Calculated properties

A15 wolfram, +0.5% axial strain in the [110] direction / EAM (force field) / lowest zone-center optical phonon frequency (negative if imaginary): 90.93 1/cm
Cd3STe2 in Imm2, -3% biaxial strain in the (001) plane / PBEsol+D4+SOC / lowest zone-center optical phonon frequency (negative if imaginary): 28.18 1/cm